DFT results

Zr3Se (space group Cmcm) by GFN1-xTB (tight binding) → electronic density of states near the Fermi level (within about 0.2 eV) 3.001 states/eV per atom
Pt4Ag3Sn (space group I4/mmm) by AM05 → electronic density of states near the Fermi level (within about 0.2 eV) 0.349 states/eV per atom
Co2Mn (space group Fd-3m) by SCAN → electronic density of states near the Fermi level (within about 0.2 eV) 0.871 states/eV per atom, spin polarisation of the electronic states near the Fermi level -66.34 %, highest spin moment of any atom 3.787 μB
In2CuCoNi2 (space group P3m1), +3% equibiaxial strain in (0001) by r²SCAN → electronic density of states near the Fermi level (within about 0.2 eV) 0.462 states/eV per atom, spin polarisation of the electronic states near the Fermi level -11.66 %, highest spin moment of any atom 1.523 μB
Co2PtGeSi2 (space group P4/mmm), on the lattice of Co2NiGeSi2 by GGA-PBEsol → electronic density of states near the Fermi level (within about 0.2 eV) 0.792 states/eV per atom
InTiSc2 (space group P4/mmm), with the lattice vectors of Sc2ZrIn by GGA-PBEsol → electronic density of states near the Fermi level (within about 0.2 eV) 1.232 states/eV per atom, average band velocity magnitude at EF 2.651 10⁵ m/s, Voigt–Reuss–Hill shear modulus 35.35 GPa, E_Hill 88.63 GPa, stiffness matrix element C11 108.1 GPa, stiffness matrix element C12 17.59 GPa
RuAl5 (space group P-3m1) by LDA → electronic density of states near the Fermi level (within about 0.2 eV) 0.458 states/eV per atom
TiWS2Se2 (space group P-6m2), +1.2% equibiaxial strain in (0001) by rev-vdW-DF2 (remark: doubtful: the average over energy may be far from the value at the Fermi level itself, and can even change the other way) → electronic density of states near the Fermi level (within about 0.2 eV) 0.493 states/eV per atom
InMn (space group P4/mmm) by WC → electronic density of states near the Fermi level (within about 0.2 eV) 0.798 states/eV per atom, average band velocity magnitude at EF 3.921 10⁵ m/s, spin polarisation of the electronic states near the Fermi level -46.27 %, highest spin moment of any atom 3.366 μB
RuRh6Cr (space group P4/mmm) by AM05 → electronic density of states near the Fermi level (within about 0.2 eV) 1.136 states/eV per atom, spin polarisation of the electronic states near the Fermi level 12.41 %, highest spin moment of any atom 1.804 μB
Ca2LaInSi (space group I4mm), -0.5% biaxial strain in the (001) plane by v2-sregTM → electronic density of states near the Fermi level (within about 0.2 eV) 0.994 states/eV per atom
SnNi3 (space group Fm-3m) by GGA-PBEsol → electronic density of states near the Fermi level (within about 0.2 eV) 0.690 states/eV per atom, average band velocity magnitude at EF 4.708 10⁵ m/s
Ni2PdCoSi4 (space group Pm), -1.5% equibiaxial strain in (001) by LAK → electronic density of states near the Fermi level (within about 0.2 eV) 0.243 states/eV per atom
Pt3Fe2Mo (space group P4/mmm), -2.4% biaxial strain in (001), no Poisson relaxation by GGA-PBEsol → electronic density of states near the Fermi level (within about 0.2 eV) 0.707 states/eV per atom, spin polarisation of the electronic states near the Fermi level -4.43 %, highest spin moment of any atom 2.752 μB, average in-plane stress (tensile positive) -15.84 GPa
Ir3Fe (space group P63/mmc) by LDA (remark: not the ground state) → electronic density of states near the Fermi level (within about 0.2 eV) 1.284 states/eV per atom, highest spin moment of any atom 0.001 μB
Sn3In (space group I-42d) by r2SCAN+rVV10 → electronic density of states near the Fermi level (within about 0.2 eV) 0.403 states/eV per atom